Simulation summary

Formula & Theory & Remark & Gibbs adsorption energy within the harmonic approximation at 200 °C and 10 Pa [eV] & Gibbs adsorption energy within the harmonic approximation at 300 °C and 10 Pa [eV] & Gibbs adsorption energy within the harmonic approximation at 400 °C and 10 Pa [eV] \\
\hline
BHBr$_2$_ads on molybdenum (321) & rev-vdW-DF2 & this method missed its lab check on binding energies & -1.58 & -1.33 & -1.07 \\
PH$_3$ on Al-terminated θ-CuAl$_2$(001) & r²SCAN+rVV10//rev-vdW-DF2 & the same calculation in rev-vdW-DF2 missed its lab check on binding energies & 0.51 & 0.72 & 0.93 \\